DFT (r2SCAN) predicts that RbHgRhF6 (P312) has an ab-plane effective electron mass of 1.1 m_e and a c-axis electron effective mass of 1.3 m_e.
DFT (r2SCAN) predicts that Th3AmO8 (#166) has an ab-plane effective electron mass of 11 m_e.
r2SCAN+rVV10 gives C15H8OCl4 (#1) a me* at 11° from b of 3.4 m_e, an effective electron mass at 17° to the [111] direction of 7.3 m_e and a me* at 24° from a of 9.0 m_e.
DFT (r2SCAN) gives Sr7Pd4O15 (Pc) a c-axis electron effective mass of 3.8 m_e and an effective electron mass in the b direction of 4.8 m_e.
r2SCAN+rVV10 predicts that Hg2Br3F (#12) has a me* at 7° from a of 0.30 m_e and a me* perpendicular to that axis of 0.52 m_e.
DFT (r2SCAN) predicts that LaAu2(SO4)4 (#12) has an effective electron mass in the b direction of 4.8 m_e and an effective electron mass at 8° to the c direction of 13 m_e.
r2SCAN+rVV10 predicts that Sn2TeBr2 (#166) has an ab-plane effective electron mass of 0.19 m_e and a c-axis electron effective mass of 1.8 m_e.
r2SCAN+rVV10 predicts that LiSrInAs2 (#12) has an effective electron mass in the b direction of 0.088 m_e, a me* at 3° from a of 0.13 m_e and an electron m* at 3° relative to the a–b plane normal of 0.19 m_e.
r2SCAN+rVV10 gives CaSn4Te5 (I4/mmm) an ab-plane effective electron mass of 0.13 m_e and a c-axis electron effective mass of 1.0 m_e.
r2SCAN+rVV10 predicts that C10H11NO2S (#2) has an effective electron mass at 14° to the c direction of 6.2 m_e, an effective electron mass at 22° to the [110] direction of 30 m_e and an effective electron mass at 23° to the b* axis of 49 m_e.
r2SCAN+rVV10 predicts that RbEuBr3 (#140) has an ab-plane effective electron mass of 0.38 m_e and a c-axis electron effective mass of 0.36 m_e.
r2SCAN+rVV10 predicts that RhPS4 (#2) has an effective electron mass at 12° to the [111] direction of 0.76 m_e, an effective electron mass at 15° to the [1−10] direction of 1.0 m_e and an effective electron mass at 6° to the [11−1] direction of 3.4 m_e.